MnFeIr₄Ga₈ (C2/m, no. 12) / HISS (remark: doubtful: it includes the strain energy of another functional's geometry) / energy of mixing from MnIr2Ga4 and FeIr2Ga4 in the R-3m structure -1.641 meV/atom